Computed values

crystal & system & functional & remark & E_B − ⟨E_B⟩ for N 1s (average taken inside the amorphous Si3N4 without the defect) [eV] \\
\hline
SiO2 on Si3N4 & N atom (bonded to 1 N at 1.43 Å and 2 Si at 1.72 to 1.74 Å; 3.5 Å from the defect's centre; 3.0 Å into the amorphous Si3N4 from the interface) at interstitial O (charge 0; 0.5 Å into the amorphous Si3N4 from the interface) in a stack & r2SCAN ΔSCF on HSE06 geometries & atoms' shifts narrowly missed their lab check; one small model of the interface & 1.04 \\